Calculated properties

Q: What does DD-PBE0 on HSE06 geometries give for Ag at a substitutional site (Ag_{C}) in carbon (C) [Fd-3m] (charge 0, spin 3/2, about Td symmetry, nucleus: C with 3 C at 1.49 Å and 1 Ag at 1.90 Å, 1.9 Å from the atom with the most spin, mean of 4 alike)?
A: The ¹³C Fermi contact term a is 16.9 MHz, the anisotropic ¹³C HFC A_aniso (A∥ = A_iso + 2A_aniso) is 16.6 MHz and the local spin population from Voronoi analysis is 0.406 electrons.